First-principles data

amorphous In-Ga-Zn oxide (In:Ga:Zn = 1:2:1), Ga atom (with a share of the trapped electrons; neighbours O at 1.88, 1.89 and 1.93 Å; nearest metal Zn at 2.51 Å; 1.76 Å from the defect) at an O vacancy (charge 0; the missing O was bonded to 2 In and 1 Ga; nearest metals Zn at 1.5 Å, Ga at 1.8 Å, In at 2.2 Å, In at 2.4 Å and In at 3.7 Å) by r2SCAN (remark: a learned potential made the glass) → s-electron gain inside the atomic sphere vs. the same atom with no defect 0.08
amorphous Ga-Zn oxide (Ga:Zn = 1:1), Zn atom (with a share of the trapped electrons; neighbours O at 1.92, 2.04 and 2.37 Å; nearest metal Ga at 2.51 Å; 3.38 Å from the defect) at interstitial H (charge -1; as a hydroxyl; nearest metals Zn at 2.5 Å, Ga at 2.5 Å, Zn at 2.5 Å, Ga at 2.6 Å and Ga at 3.0 Å) by r2SCAN (remark: a learned potential made the glass; metals trap two of the electrons; includes a lasting rearrangement of the glass) → s-electron gain inside the atomic sphere vs. the same atom with no defect 0.12
amorphous indium gallium zinc oxide with an atomic ratio of In:Ga:Zn = 2:3:1, In atom (with a share of the trapped electrons; neighbours O at 2.15, 2.23, 2.23 and 2.38 Å; nearest metal Ga at 2.70 Å; 1.59 Å from the defect) at an O vacancy with one H 2.5 Å away (charge -1; as H on metal; the missing O was bonded to 2 In, 1 Ga and 1 Zn; the metals nearest to the vacant site are In at 1.6 Å, Ga at 1.7 Å, Zn at 2.3 Å, In at 2.6 Å and In at 3.5 Å) by r2SCAN (remark: a learned potential made the glass; metals trap two of the electrons, and in HSE06 such forms are almost never as stable as charge +1) → s-electron gain inside the atomic sphere vs. the same atom with no defect 0.14
amorphous In-Ga-Zn oxide (In:Ga:Zn = 1:3:6), Ga atom (with a share of the trapped electrons; neighbours O at 1.86, 1.87 and 1.96 Å; nearest metal Zn at 2.46 Å; 1.39 Å from the defect) at an O vacancy (charge 0; the missing O was bonded to 1 Ga and 3 Zn; nearest metals Ga at 1.4 Å, Zn at 1.7 Å, Zn at 1.8 Å, Zn at 2.5 Å and Zn at 3.5 Å) by r2SCAN (remark: a learned potential made the glass) → s-electron gain inside the atomic sphere vs. the same atom with no defect 0.10
amorphous indium zinc oxide with an atomic In:Zn ratio of 2:1, In atom (with a share of the trapped electrons; neighbours O at 2.09, 2.23, 2.28 and 2.32 Å; nearest metal Zn at 3.12 Å; 2.8 Å from the defect) at interstitial H (charge -1; as a hydroxyl; nearest metals In at 2.4 Å, In at 2.6 Å, Zn at 2.7 Å, Zn at 2.7 Å and In at 2.8 Å) by r2SCAN (remark: a learned potential made the glass; it may ionize in a larger cell; metals trap two of the electrons, and in HSE06 such forms are almost never as stable as charge +1) → s-electron gain inside the atomic sphere vs. the same atom with no defect 0.14
amorphous In-Ga-Zn oxide (In:Ga:Zn = 5:1:3), In atom (with a share of the trapped electrons; neighbours O at 2.14, 2.19, 2.24 and 2.25 Å; nearest metal In at 2.91 Å; 2.26 Å from the defect) at an O vacancy holding one H (charge -1; as H on metal; the missing O was bonded to 2 In and 2 Zn; nearest metals Zn at 1.7 Å, Zn at 2.0 Å, In at 2.3 Å, In at 2.4 Å and Ga at 3.5 Å) by r2SCAN (remark: a learned potential made the glass; it may ionize in a larger cell; metals trap two of the electrons, and in HSE06 such forms are almost never as stable as charge +1) → s-electron gain inside the atomic sphere vs. the same atom with no defect 0.11
amorphous indium gallium zinc oxide with an atomic ratio of In:Ga:Zn = 1:4:1, Ga atom (with a share of the trapped electrons; neighbours O at 1.83, 1.98 and 2.03 Å; nearest metal In at 2.71 Å; 1.55 Å from the defect) at an O vacancy (charge 0; the missing O was bonded to 1 In and 2 Ga; nearest metals In at 1.2 Å, Ga at 1.6 Å, Ga at 3.2 Å, Ga at 3.3 Å and Ga at 3.4 Å) by r2SCAN (remark: a learned potential made the glass; includes a lasting rearrangement of the glass) → s-electron gain inside the atomic sphere vs. the same atom with no defect 0.10
amorphous gallium zinc oxide with an atomic Ga:Zn ratio of 2:1, Ga atom (with a share of the trapped electrons; neighbours O at 1.88 and 1.89 Å; nearest metal Ga at 2.59 Å; 4.17 Å from the defect) at interstitial H (charge -1; as a hydroxyl; nearest metals Ga at 2.2 Å, Ga at 2.2 Å, Zn at 2.4 Å, Ga at 2.9 Å and Ga at 3.1 Å) by r2SCAN (remark: a learned potential made the glass; metals trap two of the electrons) → s-electron gain inside the atomic sphere vs. the same atom with no defect 0.23
amorphous indium gallium zinc oxide with an atomic ratio of In:Ga:Zn = 3:2:1, In atom (with a share of the trapped electrons; neighbours O at 2.14, 2.15, 2.18, 2.24 and 2.39 Å; nearest metal In at 3.11 Å; 1.97 Å from the defect) at an O vacancy with one H 2.8 Å away (charge -1; as H on metal; the missing O was bonded to 4 In; the metals nearest to the vacant site are In at 1.7 Å, In at 2.0 Å, In at 2.2 Å, In at 2.4 Å and Ga at 3.4 Å) by r2SCAN (remark: a learned potential made the glass; it may ionize in a larger cell; metals trap two of the electrons, and in HSE06 such forms are almost never as stable as charge +1) → s-electron gain inside the atomic sphere vs. the same atom with no defect 0.04
amorphous In-Zn oxide (In:Zn = 1:5), Zn atom (with a share of the trapped electrons; neighbours O at 1.99, 2.02 and 2.05 Å; nearest metal In at 2.74 Å; 3.77 Å from the defect) at interstitial H (charge -1; as a hydroxyl; nearest metals Zn at 2.4 Å, Zn at 2.5 Å, Zn at 2.7 Å, Zn at 2.8 Å and In at 2.8 Å) by r2SCAN (remark: a learned potential made the glass; it may ionize in a larger cell; metals trap two of the electrons, and in HSE06 such forms are almost never as stable as charge +1; includes a lasting rearrangement of the glass) → s-electron gain inside the atomic sphere vs. the same atom with no defect 0.05
amorphous indium gallium oxide with an atomic In:Ga ratio of 1:1, Ga atom (with a share of the trapped electrons; neighbours O at 1.90, 1.90, 1.93 and 1.95 Å; nearest metal In at 2.96 Å; 1.85 Å from the defect) at an O vacancy (charge 0; the missing O was bonded to 3 In and 1 Ga; nearest metals In at 1.7 Å, Ga at 1.8 Å, In at 2.2 Å, In at 2.6 Å and Ga at 3.0 Å) by r2SCAN (remark: a learned potential made the glass) → s-electron gain inside the atomic sphere vs. the same atom with no defect 0.06
amorphous indium gallium oxide with an atomic In:Ga ratio of 2:1, In atom (with a share of the trapped electrons; neighbours O at 2.05, 2.25 and 2.35 Å; H at 2.23 Å; nearest metal In at 2.91 Å; 1.71 Å from the defect) at an O vacancy with one H 2.6 Å away (charge -1; as H on metal; the missing O was bonded to 3 In and 1 Ga; the metals nearest to the vacant site are In at 1.7 Å, Ga at 2.2 Å, In at 2.2 Å, Ga at 2.5 Å and Ga at 3.5 Å) by r2SCAN (remark: a learned potential made the glass; metals trap two of the electrons, and in HSE06 such forms are almost never as stable as charge +1) → s-electron gain inside the atomic sphere vs. the same atom with no defect 0.19